Within PBE0-D3(BJ)/SMD//B3LYP-D4, HF$_2$⁻ attack on an Y(OH)F(H$_2$O)-OY(OH)$_2$(H$_2$O) cluster representing Y$_2$O$_3$ with Y–O bond rupture in aqueous medium (3 further explicit waters, etchant at 1 mol/L, a path on which the metal first binds the new group) (remark: this method missed its lab check; includes the metal's uptake of water; the metal may hold too few waters; forms with a further bridge, which can be much lower, were left out) is found to have a ΔG of the reactant complex vs. separated reactants (25 °C) of -75.1 kJ mol⁻¹, a free energy of the Y–F bond-forming transition state TS1 relative to the isolated reactants at 25 °C of -51.9 kJ mol⁻¹, a relative Gibbs energy of intermediate 1 (bond intact, new group other than H2O on the metal center, 25 °C, separated reactants = 0) of -100.6 kJ mol⁻¹, a ΔG$_{TS2}$ relative to the free reactants (Y-F bond forming, T = 25 °C) of -68.8 kJ mol⁻¹, a relative Gibbs energy ΔG of INT2 (bond uncleaved, incoming non-water group bound to the metal, 25 °C, separated reactants as zero) of -112.2 kJ mol⁻¹ and a ΔG of the product complex vs. separated reactants (25 °C) of -86.5 kJ mol⁻¹.
the Si-N cleavage reaction in the SiN_x wet etch by aqueous HF (model cluster Si(NHSiH$_3$)(OH)$_2$-NHSiH$_3$) (3 further explicit waters, etchant at 1 mol/L, associative path) was studied in ωB97M-V/SMD//B3LYP-D4 (remark: this method missed its lab check), where its ΔG of the reactant complex vs. separated reactants (25 °C) equals 34.3 kJ mol⁻¹, its free energy of the Si–F bond-forming transition state TS1 relative to the isolated reactants at 25 °C equals 52.4 kJ mol⁻¹, its Gibbs free energy of the first intermediate (adduct) relative to the separated reactants at 25 °C equals -13.3 kJ mol⁻¹, its G(INT2, adduct) − G(separated reactants) at 25 °C equals -8.1 kJ mol⁻¹, its ΔG of TS2 vs. separated reactants (Si–N cleavage, 25 °C) equals -4.5 kJ mol⁻¹ and its ΔG of the product complex vs. separated reactants (25 °C) equals -31.3 kJ mol⁻¹.
Within PBE0-D3(BJ)/SMD//B3LYP-D4, the oxidation of the Si–H bond in the SiGe cluster model Si(GeH$_3$)$_2$(OH)–H by HO$_2$⁻ in water (3 further explicit waters, etchant at 1 mol/L, multistep oxidation) (remark: this method missed its lab check) is found to have a ΔG of the reactant complex vs. separated reactants (25 °C) of -18.1 kJ mol⁻¹, a free energy of the Si–O bond-forming transition state TS1 relative to the isolated reactants at 25 °C of 24.6 kJ mol⁻¹, a G(adduct intermediate) − G(separated reactants) at 25 °C of -0.5 kJ mol⁻¹, a G$_{rel}$ of TS2 (H–O formation + Si–H scission + O–O scission + H transfer, 25 °C, zero at isolated reactants) of 38.3 kJ mol⁻¹ and a ΔG of the product complex vs. separated reactants (25 °C) of -436.8 kJ mol⁻¹.
Within LC-ωPBE-D3(BJ)/SMD//B3LYP-D4, the aqueous oxidation of the Ge-H bond of Ge(GeH3)2(SiH3)-H (a cluster model of SiGe) by peracetic acid (3 further explicit waters, etchant at 1 mol/L, one-step oxidation) (remark: this method missed its lab check) is found to have a ΔG of the reactant complex vs. separated reactants (25 °C) of 17.9 kJ mol⁻¹, a ΔG‡ relative to separated reactants (Ge-O and H-O forming, Ge-H and O-O breaking, 25 °C) of 138.8 kJ mol⁻¹ and a ΔG of the product complex vs. separated reactants (25 °C) of -342.5 kJ mol⁻¹.